First-principles data

[PBE] cubic spinel zinc gallium oxide: formation energy = -1.75 eV/atom